First-principles data

Task: estimate the transition-state theory on rev-vdW-DF2//r2SCAN+rVV10 result for HfCl4 adsorbed on a full inhibitor layer of butanoic acid (bound by nPrCOOH + OH* → C4H7O2* + H2O; 3.4 per nm²) on a-SiO$_{2}$ with an OH site density of 4.1 sites/nm² (1.45 nm² cell) (remark: not checked against measurements; one patch of a glass that a learned potential made; the slab has a lower form; with estimated vibrations).
Answer: Arrhenius activation energy of molecular desorption at 250 °C 1.37 eV, log10[k$_{des}$,mol (s⁻¹)] at 150 °C 1.6, log10[k$_{des}$,mol (s⁻¹)] at 250 °C 4.8 and log10[k$_{des}$,mol (s⁻¹)] at 350 °C 6.9